First-principles data

amorphous HfO2 with 6.7 OH per nm², reaction O-[C3H9Si]* + Hf(OiPr)4 → O-Hf(OiPr)3* + [C3H9Si]OiPr (Hf(OiPr)4 = tetraisopropoxohafnium) at a full inhibitor layer of (dimethylamino)trimethylsilane (bound by SiMe3(NMe2) + H* → SiC3H9* + C2H7N; 2.5 per nm²), 1.19 nm² cell by optB88-vdW//r2SCAN+rVV10 (remark: not checked against measurements; crowded by its periodic images; one patch of a glass that a learned potential made) => activation barrier from the adsorbed state 1.24 eV